Computed values

When HgGa7 [Fm-3m] is calculated with PBEsol (remark: without LO-TO splitting), the highest zone-center phonon frequency is 152 cm⁻¹.

We ran r2SCAN on tetragonal Ba2Ca2P2O [I4/mmm] and found that its mean electron effective mass is 0.26 electron masses.